Calculated properties

Compound, Symmetry, System, Theory, Remark, Result
Ti3Rh2Pd, No. 123, -, PBEsol, -, atomic volume 15 Å³/atom
HfSb, No. 198, -, PET-OMat-S (machine-learned potential), -, bulk modulus 107 GPa
zirconium titanate, -, "(110) thin film, about 7 Å thick ({100} on the underlying tetragonal axes)", BLYP, -, CBM depth below vacuum 4.8 eV
In3Ga3P2As4, No. 6, -, B3LYP, -, calculated bandgap energy 1.2 eV
AgNCO, No. 11, "neutral C antisite on the N site (CN), 32-atom cell", DD-r²SCANH, doubtful, calculated widest band gap in the vicinity of the Fermi level 2.428 eV
Sr2PdGa10, No. 139, "(101) surface plane, 8.6 Å film", vdW-DF2, doubtful: it includes the strain energy of another functional's geometry, surface energy per unit area 0.4 J/m²
Hf5TiSi6, No. 5, -, SevenNet-0 (machine-learned potential), -, "Voigt–Reuss–Hill shear modulus 59.00 GPa; Young's modulus (Voigt–Reuss–Hill average) 157.1 GPa; highest zone-center phonon frequency of the computed cell 394.8 cm^-1; ΔE_mix vs. Cmcm TiSi and Cmcm HfSi 11.50 meV atom⁻¹; Poisson's ratio from the Hill-averaged bulk and shear moduli 0.332; speed of sound (longitudinal, polycrystalline) 5.069 km/s"
Hf2Ta2Se7Te, No. 6, "neutral Ta interstitial (Ta_i), 24-atom cell", r²SCAN-L, -, mean density of states in a window of roughly ±0.4 eV centred on E_F 0.362 states/eV per atom